Calculated properties

reaction Ru(chd)(CO)3* → Ru(chd)(CO)2* + CO* on Ru(0001) precovered with 7.5 H per nm², 1.59 nm² cell, chd: 1,3-cyclohexadiene / rev-vdW-DF2 / breaking Ru-C bond distance at the TS: 2.66 Å / imaginary frequency of the transition state (magnitude, rigid slab): 65 cm⁻¹ / q_ads(TS), net Bader charge: -1.08 e / ZPE difference between transition state and initial state: -0.01 eV